Crystal	Space group	System	Theory	Typical nearest-neighbour P–P separation [Å]	Typical shortest P–Ru distance for each P atom [Å]	Typical nearest-neighbour Ru–Ru separation [Å]
Ru (elemental ruthenium)	P6_3/mmc	phosphorus atoms randomly occupying ruthenium lattice sites, 12.0 for every 100 atomic sites of the perfect crystal	GGA-PBEsol	3.04	2.38	2.58